Calculated properties

Task: estimate the PBEsol on HSE06 geometries result for an osmium substitutional on gallium (Os_Ga) in zincblende GaP in F-43m (charge 0, spin 1/2, about C3v symmetry, nucleus: P with 1 Os at 2.27 Å and 3 Ga at 2.37 to 2.40 Å, 2.27 Å from the atom with the most spin, mean of 3 alike) (remark: the isotropic part lacks core polarization; in a test radical the isotropic part was over 25% off the all-electron value).
Answer: ³¹P isotropic hyperfine interaction a_iso -6.89 MHz and dipolar ³¹P hyperfine coupling T (A∥ = A_iso + 2T) 6.32 MHz